DFT results

Formula & Case & Functional & Remark & Arrhenius activation energy of molecular desorption (250 °C) [eV] & Log10 of the rate constant of molecular desorption in s⁻¹ (150 °C) & Log10 of the rate constant of molecular desorption in s⁻¹ (250 °C) & Log10 of the rate constant of molecular desorption in s⁻¹ (350 °C) \\
\hline
amorphous SiO2 surface with an OH density of 4.1 nm⁻² & bis(2,4-dimethylpentadienyl)ruthenium adsorbed on a full inhibitor layer of acetic acid (bound by AcOH + OH* → C2H3O2* + H2O; 3.4 per nm²), supercell area of 1.45 nm² & transition-state theory on optB88-vdW//r2SCAN+rVV10 & not checked against measurements; one patch of a glass that a learned potential made; the slab has a lower form; with estimated vibrations & 0.90 & 8.2 & 10.3 & 11.6 \\